Computed values

DFT (r2SCAN) predicts that substitutional Te (Te_{Si}) in Si-I (total magnetic moment 1 μB for q = +1 and 0 μB for q = 0) (remark: such energies were too low in their lab check) has a vertical photoluminescence energy for electron capture at charge +1 of 0.10 eV, a vertical optical ionization energy, electron to the conduction band, initial charge state 0 of 0.12 eV, a photon energy of vertical emission on hole capture at charge 0, if radiative of 0.65 eV and a vertical excitation energy from the VBM to the defect level, initial charge state +1 of 0.68 eV.

hybrid DFT (HSE06) gives a vacant N site (Va_{N}) in beta-Si₃N₄ (on N bonded to 3 Si at 1.73 Å on average, magnetization 0 μB per cell at charge +3 and 1 μB per cell at charge +2) (remark: one charge is never the lowest (negative U); such energies were too low in their lab check) a vertical photoluminescence energy for electron capture at charge +3 of 2.64 eV and a vertical excitation energy from the VBM to the defect level, initial charge state +3 of 3.12 eV.

HISS gives Mo on Hf's site in monoclinic HfO2 (P21/c) (net spin 2 μB at charge 0 and 3 μB at charge -1) (remark: such values missed their lab check) a vertical photoluminescence energy for electron capture at charge 0 of 0.64 eV and a vertical optical ionization energy, electron to the conduction band, initial charge state -1 of 3.57 eV.

hybrid DFT (HSE06) gives the Mn–vacancy complex (Mn_{Ga}–Va_{Ga}) in wurtzite GaN (total magnetic moment 4 μB for q = +1 and 5 μB for q = 0) (remark: the spin is unsure; a lower electronic state was found; such energies were too low in their lab check) a vertical photoluminescence energy for electron capture at charge +1 of 1.47 eV, a vertical optical ionization energy, electron to the conduction band, initial charge state 0 of 2.91 eV, a photon energy of vertical emission on hole capture at charge 0, if radiative of 0.31 eV and a vertical excitation energy from the VBM to the defect level, initial charge state +1 of 1.74 eV.

DFT (r2SCAN) predicts that Cu incorporated on the Si sublattice (Cu_{Si}) in α-quartz SiO₂ (#154) (total magnetic moment 4 μB for q = +1 and 3 μB for q = 0) (remark: the same atoms are lower as another defect; one charge would lose its carrier to a band; such energies were too low in their lab check) has a vertical photoluminescence energy for electron capture at charge +1 of 6.15 eV and a vertical excitation energy from the VBM to the defect level, initial charge state +1 of 0.46 eV.

DFT (r2SCAN) gives Os on Zr's site in monoclinic ZrO2 (P21/c) (net spin 3 μB at charge +1 and 2 μB at charge 0) (remark: the host also self-traps holes; such energies were too low in their lab check) a photon energy of vertical emission on hole capture at charge 0, if radiative of 1.45 eV and a vertical excitation energy from the VBM to the defect level, initial charge state +1 of 2.95 eV.

HISS predicts that Pd incorporated on the Si sublattice (Pd_{Si}) in 4H-SiC (h configuration on the Si sublattice, M(q = 0) = 2 μ_B, M(q = -1) = 3 μ_B) (remark: such values missed their lab check) has a vertical photoluminescence energy for electron capture at charge 0 of 1.67 eV, a vertical optical ionization energy, electron to the conduction band, initial charge state -1 of 2.30 eV, a photon energy of vertical emission on hole capture at charge -1, if radiative of 1.38 eV and a vertical excitation energy from the VBM to the defect level, initial charge state 0 of 2.01 eV.